rev-vdW-DF2 predicts that Mo(NH3)P(PF3)* → Mo(NH3)(PF3)* + P* on the Mo/N-terminated β-Mo2N(001) surface has a Mo-P bond length in the transition state (breaking bond) of 3.13 Å, a magnitude of the TS imaginary frequency with the slab atoms held fixed of 21 cm⁻¹, a net charge on the adsorbate at the saddle point (Bader partitioning) of -0.74 e and a ZPE correction to Ea,fwd of -0.01 eV.